First-principles data

transition-state theory on rev-vdW-DF2//r²SCAN+rVV10 predicts that the reaction Ru(tmm)(CO)3 → Ru(tmm)(CO)2* + CO* (Ru(tmm)(CO)3 = tricarbonyl(trimethylenemethane)ruthenium) at a full inhibitor layer of iodoethane (bound by EtI → C2H5* + I*; 2.7 per nm²), less one molecule per cell, on bare copper(111) (1.48 nm² supercell, gas pressure 10 Pa) (remark: not checked against measurements; the inhibitors move aside, over an unknown barrier; the product can fall back, so it assumes a further step that takes 1 s; with estimated vibrations) has a log₁₀ of the net reaction rate per surface site (s⁻¹) at 150 °C, side reactions ignored of -6.3, a log₁₀ of the net reaction rate per surface site (s⁻¹) at 250 °C, side reactions ignored of -7.6 and a log₁₀ of the net reaction rate per surface site (s⁻¹) at 350 °C, side reactions ignored of -8.5.
r²SCAN+rVV10 gives monoclinic (P21/c) HfO2 with Pb on 9.38% of the cation sites and compensating vacancies on 4.69% of the O sites (stress-free, one quasi-random Hf29Pb3O61 cell) an effective coordination number of lead of 4.8, an average first-shell bond length of Pb of 2.377 Å, an effective coordination number of hafnium of 6.4, an average first-shell bond length of Hf of 2.117 Å, an effective coordination number of oxygen of 3.3 and an average first-shell bond length of O of 2.123 Å.
r2SCAN predicts that a Ga atom (bonded to 5 O; 3.49 Å from the defect) at an O vacancy holding one H (charge +1; as H on metal; the missing O was bonded to 1 Ga and 3 Zn; nearest metals Ga at 1.7 Å, Zn at 2.1 Å, Zn at 2.1 Å, Zn at 2.3 Å and Ga at 3.0 Å) in amorphous In-Ga-Zn oxide (In:Ga:Zn = 1:3:2) (remark: such values missed their lab check; a learned potential made the glass) has a ⁷¹Ga quadrupolar coupling constant C_Q of 24.3 MHz and an EFG asymmetry parameter η of 0.38.
r²SCAN + SOC + Boltzmann transport with a constant mean free path gives Zr5GaSn3 in P63/mcm (r2SCAN structure) (remark: the same calculation in r2SCAN missed its lab check; the mean Hall coefficient's sign depends on the scattering that is assumed; may not be converged; so anisotropic that a polycrystal's value can lie far from the mean) an ordinary Hall coefficient R_0 at 295 K in a weak field parallel to a (negative for electron-like carriers) of -0.047 ×10⁻¹⁰ m³/C, a weak-field ordinary Hall constant at 295 K for a c-axis field (positive if hole-like) of -0.349 ×10⁻¹⁰ m³/C and an orientation-averaged normal Hall coefficient at 295 K (low field, negative for n-type conduction) of -0.148 ×10⁻¹⁰ m³/C.